{"compound": "D019 MoIr3", "method": "PBEsol with spin–orbit coupling", "r.m.s. band velocity at the Fermi level [×10⁶ m/s]": 0.49, "logarithmic average phonon frequency ω_log [meV]": 19, "coupling-weighted RMS phonon energy [meV]": 20, "λ⟨ω²⟩ [meV²]": 150, "median phonon energy weighted by α²F(ω)/ω [meV]": 19, "high-energy cut-off of the phonon spectrum [meV]": 32}
{"compound": "Nb", "space_group": "Im-3m", "method": "r²SCAN", "r.m.s. band velocity at the Fermi level [×10⁶ m/s]": 0.65, "logarithmic average phonon frequency ω_log [meV]": 11, "coupling-weighted RMS phonon energy [meV]": 15, "λ⟨ω²⟩ [meV²]": 370, "median phonon energy weighted by α²F(ω)/ω [meV]": 15, "high-energy cut-off of the phonon spectrum [meV]": 27}
{"compound": "orthorhombic YRhZn", "space_group": "#62", "method": "r²SCAN", "r.m.s. band velocity at the Fermi level [×10⁶ m/s]": 0.47, "logarithmic average phonon frequency ω_log [meV]": 12, "coupling-weighted RMS phonon energy [meV]": 14, "λ⟨ω²⟩ [meV²]": 82, "median phonon energy weighted by α²F(ω)/ω [meV]": 13, "high-energy cut-off of the phonon spectrum [meV]": 25}
{"compound": "YCoAl2", "space_group": "Cmcm", "method": "r²SCAN", "r.m.s. band velocity at the Fermi level [×10⁶ m/s]": 0.35, "logarithmic average phonon frequency ω_log [meV]": 19, "coupling-weighted RMS phonon energy [meV]": 23, "λ⟨ω²⟩ [meV²]": 240, "median phonon energy weighted by α²F(ω)/ω [meV]": 19, "high-energy cut-off of the phonon spectrum [meV]": 44}